bare W(110), MoCl5 adsorbed on a full inhibitor layer of 1-octanethiol (bound by OctSH → C8H17S* + ½ H2; 6.1 per nm²), 1.48 nm² cell
functional: transition-state theory on optB88-vdW//r2SCAN+rVV10
remark: not checked against measurements; the adsorbed precursor is ionized, so this holds only at about one per cell; with estimated vibrations
Arrhenius activation energy of molecular desorption at 400 °C: 0.79 eV
log10 of the rate coefficient for molecular desorption in s⁻¹ at 250 °C: 9.2
log10 of the rate coefficient for molecular desorption in s⁻¹ at 400 °C: 10.9
log10 of the rate coefficient for molecular desorption in s⁻¹ at 550 °C: 12.0

amorphous HfO$_2$ with 6.7 OH per 100 Å² of surface, HfCl4 adsorbed on a full inhibitor layer of FC6H4NH2 (bound by FC6H4NH2 + OH* → C6H5NF* + H2O; 3.3 per nm²), in-plane cell area 1.19 nm²
functional: transition-state theory on r2SCAN+rVV10
remark: not checked against measurements; it binds more strongly between the inhibitors; one patch of a glass that a learned potential made; rates may be too high at low temperature; with estimated vibrations
Arrhenius activation energy of molecular desorption at 250 °C: 0.74 eV
log10(A$_{des}$ / s⁻¹) for molecular desorption at 250 °C: 18.2
log10 of the rate coefficient for molecular desorption in s⁻¹ at 150 °C: 9.3
log10 of the rate coefficient for molecular desorption in s⁻¹ at 250 °C: 11.0
log10 of the rate coefficient for molecular desorption in s⁻¹ at 350 °C: 12.2

pristine Ru(0001), tricarbonyl(trimethylenemethane)ruthenium adsorbed on a full inhibitor layer of benzenethiol (bound by PhSH → C6H5S* + ½ H2; 1.9 per nm²), less one molecule per cell,, in-plane cell area 1.57 nm²
functional: transition-state theory on rev-vdW-DF2//r2SCAN+rVV10
remark: not checked against measurements; with estimated vibrations
Arrhenius activation energy of molecular desorption at 250 °C: 3.16 eV
log10 of the rate coefficient for molecular desorption in s⁻¹ at 150 °C: -19.5
log10 of the rate coefficient for molecular desorption in s⁻¹ at 250 °C: -12.3
log10 of the rate coefficient for molecular desorption in s⁻¹ at 350 °C: -7.4